Pt(111) on CaWO4(112) (scheelite structure) was studied in r²SCAN+rVV10 (remark: this method failed a lab check: a work of adhesion's change between two substrates), where its work of separation W_sep equals 0.680 J m⁻², its min(W_sep, 2γ_metal) equals 0.682 J m⁻² and its contact angle θ equals 133 deg. Within r²SCAN+rVV10, tetragonal YSi2(001) on a Cu(100) substrate is found to have a work of separation W_sep of 2.70 J m⁻², a shortest nearest-neighbor distance across the interface of 2.22 angstrom and a Φ(YSi2) − Φ(Cu) of -0.0492 eV. Within r²SCAN+rVV10 with HSE06 band edges, LiNbO3(11−20) covered by Au(001) is found to have an electron barrier height of 1.07 eV. Pnma CsPbBr3(010) on Fd-3m Si(100) was studied in r²SCAN+rVV10, where its shortest nearest-neighbor distance across the interface equals 2.30 angstrom and its potential step due to the interface dipole equals 0.893 eV. Ca3PN(110) on a CuAlS2(101) substrate was studied in r²SCAN+rVV10, where its work of separation W_sep equals 1.42 J m⁻², its shortest nearest-neighbor distance across the interface equals 1.85 angstrom and its potential step due to the interface dipole equals -2.27 eV. CoPt(101) on a GeF2(101) substrate was studied in r²SCAN+rVV10 (remark: this method failed a lab check: work of separation), where its work of separation W_sep equals 0.854 J m⁻². Within r²SCAN+rVV10, P4/mmm MnAl(201) on P-3m1 CaMg2Bi2(10-11) (remark: this method failed a lab check: work of separation) is found to have a work of separation W_sep of 1.04 J m⁻². Within r²SCAN+rVV10, Nb3Se4(10-10) on an InGaAs2(100) [zincblende (110)] substrate (remark: this method failed a lab check: work of separation) is found to have a work of separation W_sep of 0.981 J m⁻². Within HSE06+SOC, Hg0.25Cd0.6875Mg0.0625Te/In0.875Al0.125Sb on InSb(110) (remark: this method failed a lab check: barrier for electrons) is found to have an Ec(In0.875Al0.125Sb) - Ec(Hg0.25Cd0.6875Mg0.0625Te) of -0.140 eV. SiC(110) (F-43m) on a Ca2Ta2O7(110) substrate was studied in r²SCAN+rVV10 with HSE06 band edges, where its Ev(SiC) - Ev(Ca2Ta2O7) equals 1.03 eV and its Ec(SiC) - Ec(Ca2Ta2O7) equals -0.463 eV. Within r²SCAN+rVV10, YIr2(110) on an InP(110) substrate (remark: this method failed a lab check: work of separation) is found to have a work of separation W_sep of 2.68 J m⁻². Within r²SCAN+rVV10 with HSE06 band edges, I-42m Ag2ZnSnS4(001) on I-42m Cu2ZnGeSe4(001) is found to have an Ev(Ag2ZnSnS4) - Ev(Cu2ZnGeSe4) of -0.711 eV and an Ec(Ag2ZnSnS4) - Ec(Cu2ZnGeSe4) of -0.182 eV.